DFT results

Fe adatom on bare AlN(10$\bar{1}$0) by transition-state theory on r2SCAN+rVV10 (remark: this method missed its lab check on barriers) => adatom hop rate per path along the second-easiest diffusion direction at 25 °C 9.8e-11 s⁻¹, adatom hop rate per path along the second-easiest diffusion direction at 100 °C 3.7e-06 s⁻¹, adatom hop rate per path along the second-easiest diffusion direction at 250 °C 0.62 s⁻¹, adatom hop rate per path along the second-easiest diffusion direction at 400 °C 490 s⁻¹
isolated S adatom on W(211) by transition-state theory on RPBE with PBEsol's prefactor (remark: the same calculation in r2SCAN+rVV10 missed its lab check on barriers) => adatom hop rate per path along the second-easiest diffusion direction at 25 °C 16000 s⁻¹, adatom hop rate per path along the second-easiest diffusion direction at 100 °C 910000 s⁻¹, adatom hop rate per path along the second-easiest diffusion direction at 250 °C 9.1e+07 s⁻¹, adatom hop rate per path along the second-easiest diffusion direction at 400 °C 1.2e+09 s⁻¹
isolated Re adatom on Cu(110) by transition-state theory on PBEsol with r2SCAN+rVV10's prefactor (remark: the same calculation in r2SCAN+rVV10 missed its lab check on barriers; the adatom is metastable, as it's lower once it enters or rearranges the surface; functionals disagree on its spin) => adatom hop rate per path along the second-easiest diffusion direction at 25 °C 1.2e-23 s⁻¹, adatom hop rate per path along the second-easiest diffusion direction at 100 °C 1.6e-16 s⁻¹, adatom hop rate per path along the second-easiest diffusion direction at 250 °C 2.1e-08 s⁻¹, adatom hop rate per path along the second-easiest diffusion direction at 400 °C 0.00068 s⁻¹
Na₁ on the siloxane-bridged α-quartz SiO$_{2}$(0001) surface by transition-state theory on PBEsol (remark: the same calculation in r2SCAN+rVV10 missed its lab check on barriers; the search for paths was incomplete; a saddle lies slightly off the traced path; the prefactor is assumed, and may be tenfold off; only a scale, as the barrier is under 3 kT) => adatom hop rate per path along the second-easiest diffusion direction at 400 °C 9.9e+11 s⁻¹
single Ir adatom on Ir(110)-(1×2), with missing rows by transition-state theory on PBEsol with r2SCAN+rVV10's prefactor (remark: the same calculation in r2SCAN+rVV10 missed its lab check on barriers; the prefactor is assumed, and may be tenfold off) => adatom hop rate per path along the second-easiest diffusion direction at 100 °C 2.6e-10 s⁻¹, adatom hop rate per path along the second-easiest diffusion direction at 250 °C 0.00044 s⁻¹, adatom hop rate per path along the second-easiest diffusion direction at 400 °C 1.2 s⁻¹
isolated Bi adatom on Rh(110) by transition-state theory on PBEsol (remark: the same calculation in r2SCAN+rVV10 missed its lab check on barriers) => adatom hop rate per path along the second-easiest diffusion direction at 25 °C 1.2e-12 s⁻¹, adatom hop rate per path along the second-easiest diffusion direction at 100 °C 8e-08 s⁻¹, adatom hop rate per path along the second-easiest diffusion direction at 250 °C 0.026 s⁻¹, adatom hop rate per path along the second-easiest diffusion direction at 400 °C 30 s⁻¹